crystal	space group	case	method	result
Al5 Sb3 Te3	Pmm2, no. 25	(1 1 0)-oriented surface	the study of adsorption in HSE06 (starting from r²SCAN+rVV10's structures)	O adsorption energy (HSE06) -2.31 eV; S adsorption energy (HSE06) -2.13 eV; ΔΔE_ads(O − S) from HSE06 hybrid DFT -0.18 eV
Cu1 Ge1 Hf1	Pnma, no. 62	(0 0 1)-oriented surface	the study of adsorption in HSE06 (starting from r²SCAN's structures)	O adsorption energy (HSE06) -2.333 eV
Sc2Se3	Fddd	(100) surface	the study of adsorption in HSE06 (starting from r²SCAN+rVV10's structures)	O adsorption energy (HSE06) 1.34 eV; S adsorption energy (HSE06) 0.05 eV; ΔΔE_ads(O − S) from HSE06 hybrid DFT 1.29 eV
Hf1 Si1 W1	Pnma, no. 62	(1 1 2)-oriented surface	the study of adsorption in HSE06 (starting from r²SCAN's structures)	O adsorption energy (HSE06) -2.39 eV